Compound & Space group & Case & Method & Remark & Result \\
\hline
hydroxylated wurtzite ZnO(10-10), with 3.0 terminal OH, 3.0 bridging OH and 3.0 H2O per nm² & - & surface O atom (bonded to H and 3 Zn; donating an H bond to O; 1.8 Å below the adsorbate-free surface's top heavy atom) beside reacted hexafluoroacetylacetone (enol) (split into C5HF6O2 (on Zn) and H (on O)), coverage 0.75 per nm² & r²SCAN+rVV10 & other products may be lower & O-H bond distance 0.97 Å; minimum O–Zn bond length 1.97 Å; maximum O–Zn bond length 2.12 Å; H···O distance as donor D in D–H···O 2.06 Å \\
(101) surface of α-cristobalite SiO$_2$ with 4.9 Q³ silanols/nm² & - & band of the C-H stretch of CH bonded to two C and Hf (10 modes per cell) at the reacting site before the step O-Hf(C5H5)2Cl* + H2O → O-Hf(C5H5)2(OH)* + HCl (earlier: HfCp2Cl2 binds at O-H and loses Cl as HCl), 1.6 nm² cell & GGA-PBEsol & not checked against measurements; rough, from few k-points & infrared band strength per cell, summed over the two in-plane axes 74 km/mol \\
amorphous indium gallium zinc oxide with an atomic ratio of In:Ga:Zn = 1:3:6 & - & Zn atom (bonded to 5 O; to 4 O without the defect; 2.45 Å from the defect) at interstitial H (charge -1; as a hydroxyl; nearest metals Zn at 2.4 Å, Zn at 2.4 Å, Ga at 2.6 Å, In at 2.7 Å and Ga at 3.0 Å) & r²SCAN & such values missed their lab check; a learned potential made the glass; metals trap two of the electrons, and in HSE06 such forms are almost never as stable as charge +1; includes a lasting rearrangement of the glass & ⁶⁷Zn C_Q 23.3 MHz; quadrupolar asymmetry parameter η$_Q$ 0.72 \\
In-Zn-O in the amorphous phase (In:Zn at. ratio 1:3) & - & H atom (neighbours Zn at 1.66 Å (which has 3 O), Zn at 1.67 Å (3 O); nearest O at 2.72 and 2.85 Å) at an O vacancy holding one H (charge 0; as H on metal; the missing O was bonded to 4 Zn; nearest metals Zn at 1.9 Å, Zn at 2.1 Å, Zn at 2.1 Å, Zn at 2.7 Å and Zn at 3.3 Å) & LAK on r²SCAN geometries & a learned potential made the glass; the structure isn't a minimum in HSE06; it may ionize in a larger cell; this form is never the stable one in HSE06 & spin-up minus spin-down s-electron count in the atomic PAW sphere 0.002 electrons \\
reaction Zr(cyclo[CCHCHCHCH])(N(CH3)2)3* → Zr(N(CH3)2)3* + cyclo[CCHCHCHCH]* on Al-terminated D023-ZrAl3(110) & - & - & RPBE//rev-vdW-DF2 & this method puts whole depositions too far uphill & surface reaction energy ΔE, each adsorbate in its own cell -0.22 eV \\
La$_2$O$_3$(0001) (hexagonal, hydroxylated, 10.0 OH/nm²) & - & surface O atom (bonded to 3 La, and to Zr of the adsorbate; 0.1 Å below the adsorbate-free surface's top heavy atom) beside the adsorbed product of the step O-H* + O-Zr(C5H5)(NMe2)2* → (O)2Zr(C5H5)(NMe2)* + HNMe2 (earlier: ZrCp(NMe2)3 binds at O-H and loses NMe2 as HNMe2), coverage 0.83 per nm² & r²SCAN+rVV10 & one of several forms of this termination; the surface is metastable, as it has a lower form; the product may have lower forms & minimum O–La bond length 2.55 Å; maximum O–La bond length 3.12 Å; O–Zr(ads) bond length 1.94 Å \\
oxidation of the Si-H bond of SiH(NH$_2$)$_2$-H (H-rich nitride or polysilazane cluster model) by H$_2$O$_2$(aq) & - & 3 further explicit waters, etchant at 1 mol/L, multistep oxidation & ωB97M-V/SMD//B3LYP-D4 & this method missed its lab check; in ωB97M-V/SMD it lies below a neighboring minimum, so is no barrier from that side & G$_{rel}$ of the 2nd TS (2 H transfers, T = 25 °C, zero at isolated reactants) 47.2 kJ/mol \\
extra Ir atom in borosilicate glass with four B to 15 Si & - & mean over cells' lowest sites & r²SCAN & not checked against measurements; the glass is a bond-switching model & (2+/+) thermodynamic transition level above the valence band edge 1.07 eV; (+/0) thermodynamic transition level above the valence band edge 2.16 eV; (0/-) thermodynamic transition level above the valence band edge 4.20 eV \\
Ge(111), with one H on each top Ge atom & - & etch step (*Ge)SiI3 + HCl(g) → *GeH + SiI3Cl(g) (HCl breaking the last Si-Ge back bond), 1.25 nm² cell & transition-state theory on HSE06-D3(BJ)//r²SCAN+rVV10 with a ωB97M-V cluster correction & r2SCAN+rVV10 missed its lab check on barriers & log10 of the forward rate per vacant site (s⁻¹) from the gas at a reactant partial pressure of 1 Torr and 25 °C -32.7; log10 of the forward rate per vacant site (s⁻¹) from the gas at a reactant partial pressure of 1 Torr and 250 °C -17.3; log10 of the forward rate per vacant site (s⁻¹) from the gas at a reactant partial pressure of 1 Torr and 600 °C -9.0; log₁₀ of the surface reaction rate constant k (s⁻¹) from the adsorbed state at 25 °C -27.1; log₁₀ of the surface reaction rate constant k (s⁻¹) from the adsorbed state at 250 °C -10.4 \\
clean c(4×4)β-reconstructed AlAs(001) surface & - & reaction HCl(g) → Cl* + H* (dissociative adsorption) at the two atoms of one dimer (bare As and bare As), the dimer is the middle one of its block, 1.28 nm² cell & transition-state theory on r²SCAN+rVV10 & this method missed its lab check on barriers & log10 of the gas-surface reaction rate per available site (s⁻¹) at a reactant partial pressure of 1 Torr and 400 °C -2.0; log10 of the gas-surface reaction rate per available site (s⁻¹) at a reactant partial pressure of 1 Torr and 550 °C -1.0; log10 of the gas-surface reaction rate per available site (s⁻¹) at a reactant partial pressure of 1 Torr and 700 °C -0.3; log10 k for the surface reaction of the adsorbed reactant (k in s⁻¹, 400 °C) 5.4 \\
In-Zn-O in the amorphous phase (In:Zn at. ratio 5:1) & - & O atom (bonded to 3 In; 3.16 Å from the defect) at an O vacancy (charge 0; the missing O was bonded to 3 In; nearest metals In at 1.6 Å, In at 1.7 Å, In at 2.0 Å and In at 3.8 Å) & LAK on r²SCAN geometries & such values missed their lab check; a learned potential made the glass & ¹⁷O quadrupole coupling C_Q (eQV_zz/h) 5.27 MHz \\
Al$_4$Sb$_3$As & P-43m, #215 & point defect Mg$_{i}$, an ordered alloy & r²SCAN+rVV10 with HSE06 band edges & a lower state may be missing; the guest may have taken a host atom's site; such peaks were too low in GaN & vertical emission energy for radiative hole capture by the 0 state 0.63 eV \\